## AgPd7Sb2 in I4/mmm
r²SCAN results
450 nm reflectance: 52 %
550 nm reflectance: 56 %
633 nm reflectance: 60 %
650 nm reflectance: 60 %

## GaHf2Ge3 in Amm2
r²SCAN results
450 nm reflectance: 54 %
550 nm reflectance: 55 %
633 nm reflectance: 53 %
650 nm reflectance: 52 %

## Cu3La2Ge in Fmmm
r²SCAN results
450 nm reflectance: 42 %
550 nm reflectance: 53 %
633 nm reflectance: 58 %
650 nm reflectance: 58 %

## W2Mo in P-3m1
r²SCAN results
450 nm reflectance: 53 %
550 nm reflectance: 56 %
633 nm reflectance: 58 %
650 nm reflectance: 58 %